Task: estimate the PBE result for the (100) surface plane of orthorhombic Si2CN4 (space group Aea2) (11.0 Å film) (remark: doubtful: it includes the strain energy of another functional's geometry).
Answer: surface energy σ 1.19 J m⁻²

Task: estimate the PBE result for the (100) surface plane of tetragonal Sr2TiSnO6 (space group I4/m) (8.4 Å film) (remark: doubtful: it includes the strain energy of another functional's geometry).
Answer: surface energy σ 0.99 J m⁻²

Task: estimate the PET-OMat-S (machine-learned potential) result for the (101) surface plane of tetragonal NiIn2 (space group I4/mcm) (6.3 Å film).
Answer: surface energy σ 0.67 J m⁻²

Task: estimate the vdW-DF2 result for the (10-10) surface plane of trigonal CoPd (space group P-3m1) (4.5 Å film) (remark: doubtful: it includes the strain energy of another functional's geometry).
Answer: surface energy σ 1.22 J m⁻²

When Cu (Fm-3m) is measured, the mean surface energy is 1.73 J/m² (at high temperature, zero creep).
Task: estimate the PBE result for the (001) surface of Cu (space group Fm-3m) (10.7 Å film) (remark: doubtful: it includes the strain energy of another functional's geometry).
Answer: surface energy σ 1.45 J m⁻²

Q: What does PBEsol give for the (001) surface plane of orthorhombic ZrTi2N3 (space group Immm) (4.6 Å film) (remark: doubtful: it includes the strain energy of another functional's geometry)?
A: The surface energy σ is 3.30 J m⁻².

Measurements on the (001) surface of MgO (Fm-3m) find a surface energy of 1.2 J/m² (rock-salt, (001) face).
Q: What does MACE-MPA-0 (machine-learned potential) give for the (001) surface plane of rock-salt MgO (12.6 Å film)?
A: The surface energy σ is 0.70 J m⁻².

Task: estimate the CHGNet 0.3.0 (machine-learned potential) result for the (0001) surface of rhombohedral Sb (space group R-3m) (14.7 Å film).
Answer: surface energy σ 0.18 J m⁻²

Task: estimate the PBEsol+D3 result for the (100) surface plane of orthorhombic Ga5P2As3 (space group Imm2) (3.9 Å film) (remark: doubtful: it includes the strain energy of another functional's geometry).
Answer: surface energy σ 0.78 J m⁻²

Q: What does EAM (force field) give for the (110) surface plane of orthorhombic WMo3 (space group Cmme) (3.9 Å film)?
A: The surface energy σ is 2.68 J m⁻².

Task: estimate the PBEsol result for the (100) surface plane of orthorhombic Ga5P2As2Sb (space group Imm2) (8.0 Å film).
Answer: surface energy σ 0.68 J m⁻²

Task: estimate the PBE result for the (001) surface plane of monoclinic Co3Cu2 (space group C2/m) (3.9 Å film) (remark: doubtful: it includes the strain energy of another functional's geometry).
Answer: surface energy σ 2.37 J m⁻²